Task: estimate the DFT (r2SCAN) result for Sn₂Zr₆C (Fm3̄m).
Answer: net magnetic moment μ 0.00 μB per atom

Q: What does r²SCAN+rVV10 give for Rb₃BAs₂ (Immm)?
A: The net magnetic moment μ is 0.00 μB per atom.